crystal; case; functional; remark; ΔH(298 K) relative to separated reactants [kJ/mol]
intermediate of the gas-phase ligand exchange MoOCl3 + Al(N(CH3)2)3 → MoO(N(CH3)2)Cl2 + Al(N(CH3)2)2Cl; doublet, both the original and the newly formed bonds present; PW6B95-D3(BJ)//ωB97X-D3(BJ); not checked against measurements; -193.3
entrance-channel complex of the gas-phase HfI4 + HCOOH → Hf(HCOO)I3 + HI protolysis; spin multiplicity 1; r²SCAN-D4//ωB97X-D3(BJ); not checked against measurements; -65.0
product complex (PC) for the ligand exchange ZrCl4(g) + In(CH3)3(g) → Zr(CH3)Cl3(g) + In(CH3)2Cl(g); spin multiplicity 1; PBE0-D3(BJ)//ωB97X-D3(BJ); not checked against measurements; -69.5
reactant complex of the gas-phase oxidative addition IrCp + HI → IrHCpI; triplet multiplicity; PW6B95-D3(BJ)//ωB97X-D3(BJ); "not checked against measurements; strong spin-orbit coupling is left out"; -124.6
product complex (PC) for the ligand exchange CoCl2(g) + AlI3(g) → CoClI(g) + AlClI2(g); quartet spin state; r²SCAN-D4//ωB97X-D3(BJ); not checked against measurements; -181.1
reactant complex of the gas-phase abstraction Cu(iPr-amd) + O → Cu(CH3CH(CH3)NC(CH3)NC(CH3)CH3) + OH; "triplet; iPr-amd: N,N'-diisopropylacetamidinate"; r²SCAN-D4//ωB97X-D3(BJ); not checked against measurements; -326.4
intermediate of the gas-phase addition Nb((CH3)3CN)(N(CH3)2)3 + BH3 → NbH(BH2NC(CH3)3)(N(CH3)2)3; total spin 0, having both the existing and the new bonds; PBE0-D3(BJ)//ωB97X-D3(BJ); not checked against measurements; -173.4
the product complex of the gas-phase abstraction Hf(CH3O)4 + OH → Hf(CH3O)3(HCHO) + H2O; doublet; PBE0-D3(BJ)//ωB97X-D3(BJ); not checked against measurements; -149.8
product complex (PC) for the ligand exchange TaH(CH3)3Cl(g) + SiH4(g) → TaH2(CH3)3(g) + SiH3Cl(g); spin multiplicity 1; PBE0-D3(BJ)//ωB97X-D3(BJ); not checked against measurements; -4.8
reactant complex for gas-phase oxidative addition of N2H4 to MoI4 to give Mo(NH2)2I4; triplet multiplicity; PW6B95-D3(BJ)//ωB97X-D3(BJ); not checked against measurements; -98.5
product complex of the gas-phase protolysis InCp + HCl → InCl + CpH; spin multiplicity 1; r²SCAN-D4//ωB97X-D3(BJ); not checked against measurements; -56.6
product complex in the Ru(SiCl3)F4 + SiCl3F silylation channel of the gas-phase RuF5 + Si2Cl6 reaction; quartet spin state; ωB97M-V//ωB97X-D3(BJ); not checked against measurements; -325.4